Simulation summary

Task: estimate the r2SCAN result for lithium aluminum disulfide (LiAlS2) (P6_3/mmc, no. 194).
Answer: lowest optical phonon at the zone centre (negative if imaginary) -154.8 cm⁻¹, mean electronic relative permittivity 4.538, long-wavelength refractive index (mean over directions) 2.130 and birefringence (extraordinary less ordinary index) -0.276

Task: estimate the HSE06 result for Ca2PdIn (P4/mmm) (remark: doubtful: the k-mesh, or the interpolation on it, may be too coarse).
Answer: lowest optical phonon at the zone centre (negative if imaginary) 70.95 cm⁻¹

Task: estimate the PBEsol result for Sr2PtZn (R3m).
Answer: lowest optical phonon at the zone centre (negative if imaginary) 76.20 cm⁻¹, resistivity from phonons at 300 K (in the basal plane) 16.85 μΩ cm, resistivity from phonons at 300 K (along c) 18.39 μΩ cm, electron-phonon coupling constant λ 0.198 and electrons' mean free path at 300 K 12.90 nm

Q: What does r2SCAN give for Ga2AlP2Sb (I-4m2, no. 119) (pressure: 1.5 GPa)?
A: The lowest optical phonon at the zone centre (negative if imaginary) is 72.27 cm⁻¹, the mean lattice thermal conductivity at 300 K is 24.06 W/(m K), the lattice thermal conductivity across the c axis at 300 K is 27.51 W/(m K) and the mean lattice thermal conductivity at 300 K with a single isotope of each element is 24.55 W/(m K).

Task: estimate the PBEsol result for TiNiCuAl (F-43m, no. 216) (pressure: 8 GPa).
Answer: lowest optical phonon at the zone centre (negative if imaginary) 149.4 cm⁻¹

Q: What does SevenNet-0 (machine-learned potential) give for D03 triiron aluminide (+2% (001) biaxial strain)?
A: The lowest optical phonon at the zone centre (negative if imaginary) is 146.8 cm⁻¹.

Task: estimate the r2SCAN+rVV10 result for Sn3O2I2 (C2/m, no. 12).
Answer: lowest optical phonon at the zone centre (negative if imaginary) -174.0 cm⁻¹

Q: What does r2SCAN give for PtRh2Zn (Cmmm, no. 65)?
A: The lowest optical phonon at the zone centre (negative if imaginary) is 71.57 cm⁻¹.